Computed values

compound; space group; system; method; remark; result; experiment
ZnAl₂SnAs₄; I-42m; -; r2SCAN; -; net magnetization 0.00 Bohr magnetons per atom; -
Sc₂VMoC₄; P6₃/mmc; (10-12) face; PBEsol; -; surface energy γ 2.30 J m⁻²; -
NaCd₂AlTe₄; Pmn2₁; -; r2SCAN; -; r2SCAN-calculated ε_inf 6.15; -
Bi₂Ti₂O₇; I-42d; gap: HSE06, wavelength: 589, thickness: 500; r²SCAN with spin-orbit coupling, by independent particles and with the shift to HSE06's gap, at long wavelengths; -; "static refractive index (independent-particle approximation with spin-orbit coupling) 2.53; static birefringence Δn (IPA, with SOC) 0.036"; -
CuScSe₂; P3m1; temperature: 300; Boltzmann equation in PET-MAD, on a structure that the potential relaxed and DFT didn't; -; "mean phonon thermal conductivity κ_ph at 300 K from the Peierls-Boltzmann equation with a learned interatomic potential 3.89 W/mK; κ_L along the highest-κ_L direction (BTE, MLIP, 300 K) 4.34 W/mK; κ_L along the lowest-κ direction at 300 K (MLIP, BTE) 2.98 W/mK; highest-to-lowest directional ratio of lattice thermal conductivity κ_l at 300 K obtained by solving the BTE with a machine learning potential (MLP) 1.45; κ_L,avg (300 K, isotopically pure, BTE, MLIP) 3.91 W/mK; phonon ⟨Γ/ω⟩ at 300 K (MLIP, BTE) 3.00 %"; -
LiMg₄Cd₂Ga; I4/mcm; -; r2SCAN; -; net magnetization 0.00 Bohr magnetons per atom; -
baddeleyite-type TiO₂; -; -; HSE06; -; calculated band gap E_g 3.91 eV; TiO2 (phase not stated): band gap 3.05 eV (above 800 K)
Nd₂LuGa₅O₁₂; I-42d; -; HSE06; 4f levels left out; calculated smallest direct band-gap energy E_g,dir 5.03 eV; -
SrNbO₃; Imma; -; r2SCAN; -; net magnetization 0.00 Bohr magnetons per atom; -
Li₃Se₄; P-6m2; -; r²SCAN+D4; -; net magnetization 0.00 Bohr magnetons per atom; -
Pd₃Pb₂S₂; Pmmn; -; r2SCAN; -; net magnetization 0.00 Bohr magnetons per atom; -
Ba₃Sc₂Te₆; R-3c; temperature: 300; Boltzmann equation in PET-MAD, on a structure that the potential relaxed and DFT didn't; -; "mean phonon thermal conductivity κ_ph at 300 K from the Peierls-Boltzmann equation with a learned interatomic potential 0.94 W/mK; κ_L along the highest-κ_L direction (BTE, MLIP, 300 K) 1.26 W/mK; κ_L along the lowest-κ direction at 300 K (MLIP, BTE) 0.78 W/mK; highest-to-lowest directional ratio of lattice thermal conductivity κ_l at 300 K obtained by solving the BTE with a machine learning potential (MLP) 1.62; κ_L,avg (300 K, isotopically pure, BTE, MLIP) 0.94 W/mK; phonon ⟨Γ/ω⟩ at 300 K (MLIP, BTE) 2.62 %"; -
BeIn₂SnAs₂P₂; Fmm2; -; Kwant, on bands from HSE06 with spin-orbit coupling; -; "peak tunnelling current density under forward bias 3.5 log₁₀ of A/cm²; zero-bias tunneling resistance -5 log₁₀ of Ω cm²; tunnel current density J_tun at a reverse voltage of 0.3 V 5.1 log₁₀ of A/cm²"; -
CsCuO; Pnma; temperature: 300; r²SCAN+U; -; "largest principal value of the r2SCAN+U BTE lattice thermal conductivity tensor at 300 K 2.22 W/mK; orientation-averaged κ_ph at 300 K with all elements monoisotopic (Boltzmann transport, r2SCAN with a Hubbard U correction) 1.36 W/mK; four-phonon scattering fraction for heat-carrying modes at 300 K from the Boltzmann transport equation with r2SCAN+U 15.7 %; mean free path at which the normalized cumulative κ_ph reaches 0.5 at 300 K in r²SCAN+U BTE calculations 7.6 nm; r2SCAN+U phonon thermal conductivity in the a direction at 300 K from Boltzmann transport theory 0.91 W/mK; κ_lat,b (300 K, BTE, r²SCAN+U) 2.22 W/mK"; -
Ca₅Ni₂In; I4/mcm; -; r²SCAN, for the best-conducting or the mean polarisation; above a zero of ε1 at 5.03 eV that is too damped to count; lowest plasmon energy (best-conducting or mean polarization) 10.46 eV; -
Mg₆ZnVO₈; P4/mmm; (100) face; r²SCAN+U; -; surface energy γ 1.08 J m⁻²; -